First-principles data

- Ga₅InSe₃Te₃, neutral vacant Se site (site 1 of 3) in a sheet, 36-atom cell: HISS theoretical max. energy gap near EF 2.224 eV, theoretical ε(lowest unoccupied) − ε(highest occupied) 2.224 eV
- rhombohedral AlAs₄In₃ (R3̄m), substitutional Sn impurity at the In site (site 2 of 2), 1 in 12: DFT (LDA) (remark: doubtful: it includes the strain energy of another functional's geometry) energy of substitution 0.03 eV
- monoclinic C₂S₃SeTa₄ (Pm): r2SCAN+D3(BJ) DOS within ~0.4 eV of EF 0.238 states/eV per atom, energy of mixing ΔE_mix (reference states: Ta₂CS₂ and Ta₂CSe₂, both in space group R3̄m) 0.559 meV atom⁻¹
- cubic Cs₂I₆LiY (Fm3̄m), neutral vacant Y site, 40-atom cell: DFT-HSE06 theoretical max. energy gap near EF 3.620 eV
- CuAgAu2In2Al2Te8 (C2): DFT-r2SCAN E_f -0.35 eV per atom
- tetragonal BiCu₂La₅ (I4/mcm), substitutional Sn impurity at the Bi site, 1 in 4: optB88-vdW DOS within ~0.4 eV of EF 1.209 states/eV per atom
- Pd4Ag5 (C2/m), In substituting for Pd (next to 8 Ag and 4 Pd), 1 in 16: DFT-HSE06 DOS within ~0.4 eV of EF 0.228 states/eV per atom
- orthorhombic chromium diarsenide (CrAs₂) (Cmc2₁), (110)-oriented surface, 8.8 Å film: DFT-r2SCAN mean nearest-neighbour distance 2.429 Å, slab thickness d between the centres of the outermost atoms 8.390 Å, shortest interatomic distance 2.391 Å